r²SCAN ΔSCF on r²SCAN+rVV10 geometries run on adsorbate-free Ir(111), surface Ir atom (bonded to 9 Ir, and to Cl of the adsorbate; level with the adsorbate-free surface's top heavy atom; one of 4 alike) beside reacted GaCl3 (split into Cl2Ga (on Ir) and Cl (on Ir)), coverage 0.98 per nm² (remark: its lab check passed, but had no case like this; other products may be lower) finished: Ir 4f7/2 XPS peak position on a Fermi-referenced binding-energy scale calibrated with one measured line = 60.47 eV, Ir 4f7/2 binding energy shift relative to the substrate peak = -0.34 eV, Ir 4f7/2 CLS in the initial-state approximation, relative to the substrate peak = -0.33 eV, core-hole screening contribution to the Ir 4f7/2 BE shift relative to the substrate signal = -0.01 eV